intermetallic Zr4PtIn2Ga (P4/mmm) | DFT (r2SCAN) | D(E) averaged from about 0.4 eV below to about 0.4 eV above EF 0.675 states/eV per atom | energy difference ΔE with respect to the I4/mmm ordered configuration -22.52 meV per atom
Ti4CoNi8Al3 (P4/mmm), at 8 GPa | r2SCAN+rVV10 | D(E) averaged from about 0.4 eV below to about 0.4 eV above EF 0.734 states/eV per atom | spin polarisation of the electronic states near the Fermi level -1.68 % | largest local magnetic moment (spin contribution) 2.002 μB
Ag3Mn3VS8 (silver manganese vanadium sulfide) (R-3m), -0.75% biaxial strain in the (0001) plane | DFT (r2SCAN) | D(E) averaged from about 0.4 eV below to about 0.4 eV above EF 0.328 states/eV per atom | spin polarisation of the electronic states near the Fermi level 91.24 % | largest local magnetic moment (spin contribution) 3.656 μB
Fe7Co3PdNi3 (P4mm) | DFT-PBEsol | D(E) averaged from about 0.4 eV below to about 0.4 eV above EF 0.993 states/eV per atom | spin polarisation of the electronic states near the Fermi level -44.77 % | largest local magnetic moment (spin contribution) 2.770 μB